DFT (PBEsol) predicts that Pb3HfSn2O9 (Cmmm) (at 6 GPa) has an average volume per atom of 13.2 Å³/atom.
EAM (force field) gives AgAl (R-3m) (started as CuPt type) (remark: doubtful: it relaxed to a cell whose proportions differ from the given one's by over 8%) an average volume per atom of 16.6 Å³/atom.